a V_O–N complex near the SiO2/polar Al0.25Ga0.75N interface (1.0 Å into amorphous SiO2 from interface 1 (metal-polar Al0.25Ga0.75N(0001)/SiO2)) was studied in HSE (remark: one site in one model; one charge is only metastable; this method missed its lab check), where its E(+3/+2) − EV, with EV of Al0.25Ga0.75N equals -0.18 eV. Within HISS, an Al dangling bond backed by three N, with the Al replaced by Ge, near the Si3N4/polar Al0.25Ga0.75N interfaces (depth 0.7 Å in Al0.25Ga0.75N from interface 1 between metal-polar (0001) Al0.25Ga0.75N and Si3N4) (remark: one site in one model; the same calculation in HSE06 missed its lab check) is found to have an E(+1/0) − EV, with EV of Al0.25Ga0.75N of 2.09 eV.